DFT results

[r2SCAN+rVV10] hydroxylated monoclinic ZrO2(-111), with 4.5 bridging OH per nm², acetylacetone (enol) adsorbed, 1.33 nm² cell: d_min(O_molecule–Zr_surface) = 2.39 angstrom, d_min(H_molecule–O_surface) = 2.17 angstrom, total Bader charge of the adsorbed molecule = 0.01 e